Task: estimate the HSE06 result for CaSn(PO4)2 [C2/m].
Answer: calculated band gap 5.50 eV

Task: estimate the r2SCAN+rVV10 result for Rb4Na2BiP [P-6m2].
Answer: calculated band gap 0.32 eV

Q: What does HSE06 give for ZnSbF5 [Cc]?
A: The calculated band gap is 5.38 eV.

Q: What does HSE06 give for LiSc2I6 [P-1]?
A: The calculated band gap is 1.08 eV.

Task: estimate the HSE06 result for Li2SrMgCl6 [R3].
Answer: calculated band gap 6.89 eV

Task: estimate the HSE06 result for CeZnGeO [P4/nmm].
Answer: calculated band gap 0.00 eV

Q: What does HSE06 give for SrWON2 [Pca21]?
A: The calculated band gap is 2.00 eV.

Q: What does HSE06 give for FrNiAlF6 [Imma]?
A: The calculated band gap is 6.38 eV.